MACE-MPA-0 (machine-learned potential) gives MgCdZnO3 in Imm2 (+1.5% uniaxial strain along [100]) an E_strained − E_unstrained of 0.888 meV per atom and a σ_uniaxial (tensile > 0) of 1.374 GPa.
PBEsol predicts that trigonal Fe8CuNi3 in P-3m1, #164 (at 4 GPa) has a lattice parameter a of 2.470 Å, a unit cell dimension c of 24.78 Å, a density ρ of 8.707 g/cc, an average nearest-neighbor distance ⟨dNN⟩ of 2.470 Å, a shortest Ni–neighbor distance in the first coordination shell of 2.470 Å and a maximum first-shell bond length around nickel of 2.475 Å.
PBE0 predicts that Na3H6PO7 in R3 has a theoretical Eg of 7.08 eV.
SevenNet-l3i5 (machine-learned potential) gives trigonal BaMg2Bi2 in P-3m1, #164 a formation energy of -0.61 eV/atom.
PBE gives monoclinic Ga3AlO6 in Cm, #8 (-0.75% [001] uniaxial strain) a lattice parameter a of 12.42 Å, a length of lattice vector b of 3.056 Å, a unit cell dimension c of 5.782 Å, a density ρ of 5.163 g/cc, an average nearest-neighbor distance ⟨dNN⟩ of 1.851 Å and a shortest Ga–neighbor distance in the first coordination shell of 1.841 Å.
PBE gives tetragonal CsRb3F2Br2 in I4/mmm, #139 (remark: without LO-TO splitting) a highest phonon wavenumber at q = 0 (without LO–TO splitting) of 128 cm⁻¹.
PET-OMat-S (machine-learned potential) gives BaPd2Bi2 in P4/mmm a Voigt–Reuss–Hill shear modulus of 15.62 GPa, a VRH-averaged elastic modulus E of 42.29 GPa, a stiffness matrix element C11 of 81.61 GPa, a stiffness matrix element C12 of 21.82 GPa, a stiffness matrix element C13 of 43.01 GPa and a stiffness matrix element C33 of 54.81 GPa.
PBE+D3 predicts that a 2D sheet of Sb4S3Se3 (remark: doubtful: it includes the strain energy of another functional's geometry) has a formation energy of -0.19 eV/atom.
PET-OMat-S (machine-learned potential) gives FeSb2 in I4/mcm (remark: not the ground state) a formation energy of 0.15 eV/atom. Measurements on FeSb2 (Pnnm) find a formation enthalpy of -15.1 kJ/mol, or -0.0522 eV/atom (298 K).
PBE+U predicts that Ag4V2O7 in P-3m1 has a formation energy of -1.25 eV/atom.
PBE+D3(BJ) predicts that trigonal TiPI in P3m1, #156 has a stiffness matrix element C13 of 9.35 GPa, a stiffness matrix element C33 of 57.12 GPa, a stiffness matrix element C44 of 18.00 GPa and an isotropic Poisson ratio (VRH) of 0.193.
MACE-MPA-0 (machine-learned potential) gives rhombohedral InSc2AlSe6 in R3, #146 a lowest optical-branch frequency at the BZ center (negative for an imaginary mode) of 52.83 cm⁻¹.
LDA gives TaSbO5 in Pm a volume per atom of 13.5 Å3/atom.
PBE0 predicts that trigonal WMoS2Se2 in P3m1, #156 (ε_biax = +1.5% in the (0001) plane) (remark: doubtful: it includes the strain energy of another functional's geometry) has an E_strained − E_unstrained of 7.204 meV per atom.
LDA predicts that rhombohedral ScInN2 in R-3m, #166 has a stiffness matrix element C13 of 112.1 GPa, a stiffness matrix element C33 of 376.6 GPa and a stiffness matrix element C44 of 90.06 GPa.
PBEsol predicts that Rb2CaHfSe4 in C2/m (+3.6% uniaxial strain along [100]) has a volume per atom of 28.9 Å3/atom.